- ordered In0.6Al0.4As in R3m: PBE crystal density 4.753 g/cc, nearest-neighbor distance averaged over all atoms 2.553 Å, lattice constant a 4.241 Å, c 52.01 Å, avg. 1NN shell distance (As site) 2.586 Å
- HfTa3C4 in Pm-3m: PBE crystal density 13.89 g/cc, nearest-neighbor distance averaged over all atoms 2.257 Å, lattice constant a 4.514 Å, mean bond length between the Hf site and its 6 nearest neighbours 2.257 Å